Simulation summary

According to r²SCAN, monoclinic CsUO3Br (P21/m) has an average distance d_avg from Br to the 3 nearest atoms of 3.119 Å.
At the r²SCAN level, C8N4H24BrCl (P21) shows an average distance d_avg from Br to the 3 nearest atoms of 2.382 Å and an average distance d_avg from Cl to the 3 nearest atoms of 2.273 Å.